Simulation summary

Compound, System, Functional, Remark, Result
reaction NH3* → NH2* + H* on Rh(211) precovered with 1.7 hfac per nm², "1.78 nm² cell, hfac: hexafluoroacetylacetonate", harmonic transition-state theory on optB88-vdW//rev-vdW-DF2, the same calculation in rev-vdW-DF2 missed its lab check on clean surfaces' barriers; the layer has a lower arrangement that the search missed; the search may have missed a lower arrangement of the layer, "log10 of the forward rate constant in s⁻¹ (200 °C) 1.1; log10 of the forward rate constant in s⁻¹ (300 °C) 3.2; log10 of the forward rate constant in s⁻¹ (400 °C) 4.6; log10 of the backward rate constant in s⁻¹ (300 °C, per site at unit coverages) 3.0"
reaction Ru(CH3)Cp(CO)2* → Ru(CH2)Cp(CO)2* + H* on Ru(0001) precovered with 10.1 O per nm², supercell area of 1.59 nm², harmonic transition-state theory on r2SCAN+rVV10//rev-vdW-DF2, "the same calculation in rev-vdW-DF2 missed its lab check on clean surfaces' barriers; may be too fast, as any rise to the separated fragments isn't counted", log10 of the forward rate constant in s⁻¹ (200 °C) -3.0; log10 of the forward rate constant in s⁻¹ (300 °C) 0.1; log10 of the forward rate constant in s⁻¹ (400 °C) 2.4
dissociation of adsorbed H2O into adsorbed OH and H on CO-precovered Ir(111) (7.8 CO per nm²), supercell area of 1.03 nm², harmonic transition-state theory on optB88-vdW//rev-vdW-DF2, "the same calculation in rev-vdW-DF2 missed its lab check on clean surfaces' barriers; the layer rearranges into a higher form than its reference, and a lower one may exist", "log10 of the forward rate constant in s⁻¹ (200 °C) 4.2; log10 of the forward rate constant in s⁻¹ (300 °C) 5.6; log10 of the forward rate constant in s⁻¹ (400 °C) 6.5; log10 of the backward rate constant in s⁻¹ (300 °C, per site at unit coverages) 8.6; log10 of the reaction probability per collision from the gas (300 °C, if the layer doesn't block it) -7.7"
the reaction MoF6* → MoF5* + F* on Mo(110) precovered with 10.7 CO per nm², 1.12 nm² cell, harmonic transition-state theory on RPBE//rev-vdW-DF2, "may be too fast, as any rise to the separated fragments isn't counted; the reactant is unbound in this method, so this means little", log10 of the forward rate constant in s⁻¹ (200 °C) 8.6; log10 of the forward rate constant in s⁻¹ (300 °C) 9.2; log10 of the forward rate constant in s⁻¹ (400 °C) 9.6
CH3CH2CH3* dissociation to CH3CHCH3* + H* at the (110) surface of tungsten, -, harmonic transition-state theory on rev-vdW-DF2, this method missed its lab check on barriers, "log10 of the forward rate constant in s⁻¹ (200 °C) 7.3; log10 of the forward rate constant in s⁻¹ (300 °C) 8.1; log10 of the forward rate constant in s⁻¹ (400 °C) 8.8; log10 of the backward rate constant in s⁻¹ (300 °C, per site at unit coverages) 4.5; log10 of the reaction probability per collision from the gas (300 °C) -3.9"
"elementary step Al(C2H5)3Cl* → Al(C2H5)3* + Cl* on the Al/Cu-terminated η2-CuAl(001) surface, with cell axes ordered b < c < a", -, harmonic transition-state theory on optB88-vdW//rev-vdW-DF2, "the same calculation in rev-vdW-DF2 missed its lab check on barriers; only an estimate, as no saddle converged", "log10 of the forward rate constant in s⁻¹ (200 °C) 5.1; log10 of the forward rate constant in s⁻¹ (300 °C) 6.5; log10 of the forward rate constant in s⁻¹ (400 °C) 7.5; log10 of the backward rate constant in s⁻¹ (300 °C, per site at unit coverages) 5.2"
reaction Co(iPr-dad)* → Co(CH3CH(CH3)NCHCNCH(CH3)CH3)* + H* on Co/Si-terminated CoSi2(110), "iPr-dad: 1,4-diisopropyl-1,4-diazabutadiene", harmonic transition-state theory on rev-vdW-DF2, "this method missed its lab check on barriers; the barrier may be too low, as DFT didn't follow the whole path; the barrier may be far too high, as the path may not begin at the reactant's lowest pose", "log10 of the forward rate constant in s⁻¹ (200 °C) 6.6; log10 of the forward rate constant in s⁻¹ (300 °C) 8.0; log10 of the forward rate constant in s⁻¹ (400 °C) 8.9; log10 of the backward rate constant in s⁻¹ (300 °C, per site at unit coverages) 8.1"
reaction Cu(iPr-amd)* → Cu* + iPr-amd* on Al-terminated θ-CuAl2(001) precovered with 5.5 C2H5 per nm², "1.83 nm² cell, iPr-amd: N,N'-diisopropylacetamidinate", harmonic transition-state theory on rev-vdW-DF2, "this method missed its lab check on clean surfaces' barriers; the surface itself rearranges; the layer rearranges into a higher form than its reference, and a lower one may exist; an adsorbed state may be short-lived; may be too fast, as any rise to the separated fragments isn't counted", log10 of the forward rate constant in s⁻¹ (200 °C) 0.7; log10 of the forward rate constant in s⁻¹ (300 °C) 2.8; log10 of the forward rate constant in s⁻¹ (400 °C) 4.4